When In₃AsSb₂ in P3̄m1 is calculated with OFR2, the N(E) within ~0.4 eV of E_F is 0.532 states/eV per atom. We ran PBEsol on In₅Ga₃As₈ in C2/m (cell parameters taken from In₅Ga₃Sb₈) and found that its N(E) within ~0.4 eV of E_F is 0.514 states/eV per atom. When InGeTe₂ in Fd3̄m is calculated with WC, the N(E) within ~0.4 eV of E_F is 0.406 states/eV per atom. We ran r2SCAN on NbFeIrNi in Pmmm (up-up-down magnetic order) and found that its N(E) within ~0.4 eV of E_F is 0.626 states/eV per atom, its degree of spin polarisation around E_F is -11.17 % and its largest atomic spin magnetic moment is 2.425 μ_B. When RhCoAl₂ in Pm3̄m is calculated with PBEsol, the N(E) within ~0.4 eV of E_F is 0.377 states/eV per atom, the degree of spin polarisation around E_F is 7.86 %, the largest atomic spin magnetic moment is 0.351 μ_B and the ΔE vs. Fm3̄m order is -12.56 meV per atom. We ran PBEsol on CoNi₅O₈ in F4̄3m ((111) in-plane biaxial strain of +2%, no out-of-plane cell relaxation) (remark: doubtful) and found that its N(E) within ~0.4 eV of E_F is 0.758 states/eV per atom, its largest atomic spin magnetic moment is 0.574 μ_B, its strain energy per atom is 60.17 meV per atom and its degree of spin polarisation around E_F is -81.04 %. We ran PBEsol on HfTaW₂O₈ in C2/m (remark: doubtful: the cells may be in different spin or electronic states, so their differences needn't come from the stated change) and found that its N(E) within ~0.4 eV of E_F is 0.527 states/eV per atom. When Hf₃NbAl₁₂ in Im3̄m (cell parameters taken from Ti₃NbAl₁₂) is calculated with OFR2, the N(E) within ~0.4 eV of E_F is 0.469 states/eV per atom. When YFe₂Al₂ in I4/mmm (alternating spin-up and spin-down (110) planes) is calculated with r2SCAN, the N(E) within ~0.4 eV of E_F is 0.677 states/eV per atom, the largest atomic spin magnetic moment is 2.444 μ_B and the ΔE relative to the FM-initialized calculation is -23.04 meV per Fe atom. We ran PBEsol on Pb₃TaZr₂O₉ in P3̄m1 and found that its N(E) within ~0.4 eV of E_F is 0.311 states/eV per atom. When Ag₈CuSb₃ in P3m1 is calculated with PBEsol (remark: doubtful), the N(E) within ~0.4 eV of E_F is 0.351 states/eV per atom. We ran HSE06 on La12Pb3Al in P4/mmm and found that its N(E) within ~0.4 eV of E_F is 1.020 states/eV per atom. When CaMgY₂O₈ in Cm is calculated with r2SCAN, the N(E) within ~0.4 eV of E_F is 0.785 states/eV per atom. When Ti₄Ru₂NiAl₉ in P4mm is calculated with HSE06, the N(E) within ~0.4 eV of E_F is 0.491 states/eV per atom. We ran TM on Ru₃PtNi₂ in Pmma (cell parameters taken from Fe₃PtNi₂) and found that its N(E) within ~0.4 eV of E_F is 1.251 states/eV per atom. We ran r2SCAN on MnSiN₂ in R3̄m (cell parameters taken from MnCN₂) and found that its N(E) within ~0.4 eV of E_F is 0.249 states/eV per atom and its largest atomic spin magnetic moment is 3.617 μ_B.